Computed values

When a palladium-on-aluminum substitution in intermetallic RuAl₂ [I4/mmm] (1 in 18) is calculated with HSE06, the theoretical energy gap between occupied and unoccupied states is 0.000 eV.
We ran r2SCAN on the neutral arsenic self-interstitial in As1 F1 Hf1 O4 [C2/m] (28-atom cell) and found that its theoretical energy gap between occupied and unoccupied states is 1.154 eV.
When Hg1 S1 Se2 Zn2 [P3m1] is calculated with vdW-DF3-opt2, the theoretical energy gap between occupied and unoccupied states is 0.000 eV.
We ran HSE06 on C substituting for P in In6PAs2Sb3 [P3m1] (1 in 4) and found that its theoretical energy gap between occupied and unoccupied states is 0.000 eV.
When a neutral P vacancy in Na2AgPO4 [I-42m] (32-atom cell) is calculated with DD-r2SCANH, the theoretical energy gap between occupied and unoccupied states is 2.990 eV, the net spin magnetisation per cell is 1 μB and the largest on-site spin moment is 0.573 μB.
When an iron-on-zinc substitution (site 4 of 4) in mercury zinc selenide HgZn₂Se₃ [P3m1] (1 in 12) is calculated with LDA (remark: doubtful: the moment doesn't fit the electron count, so bands are partly filled on this k-mesh), the theoretical energy gap between occupied and unoccupied states is 0.000 eV.
We ran mBEEF on a lead-on-indium substitution in intermetallic Ag₄InBi [F4̄3m] (1 in 4) and found that its theoretical energy gap between occupied and unoccupied states is 0.000 eV.
When a copper-on-calcium substitution in calcium indium aluminum fluoride CaInAlF₆ [P312] (1 in 6) is calculated with HSEsol, the theoretical energy gap between occupied and unoccupied states is 2.900 eV, the net spin magnetisation per cell is 1 μB and the largest on-site spin moment is 0.836 μB.
When a tantalum-on-titanium substitution (site 2 of 2) in C4 Si3 Ti1 [P3m1] (25% Ta) is calculated with r2SCAN, the theoretical energy gap between occupied and unoccupied states is 0.000 eV.
When a copper-on-titanium substitution in cubic TiS₂ [Fd3̄m] (12.5% Cu) is calculated with PBEsol, the theoretical energy gap between occupied and unoccupied states is 0.000 eV.
When Bi substituting for Pt in PtSe2 [R-3m] (1 in 8) is calculated with r2SCAN+rVV10+SOC, the theoretical energy gap between occupied and unoccupied states is 0.000 eV.
We ran r2SCAN on a neutral tin vacancy in intermetallic V₂FeNiSn₂ [I4̄2d] (24-atom cell) (remark: doubtful) and found that its theoretical energy gap between occupied and unoccupied states is 0.000 eV.